With derived from VASP (r2SCAN) and from the RPA on formation and cohesion (on r2SCAN's orbitals), we obtain for rock salt titanium carbide an excess of the RPA's formation energy over the functional's of 0.071 eV per atom.
Calculations on hawleyite (cadmium sulphide) with derived from ABINIT (r2SCAN) and from the RPA on formation and cohesion (on r2SCAN's orbitals) yield an excess of the RPA's formation energy over the functional's of 0.03 eV per atom.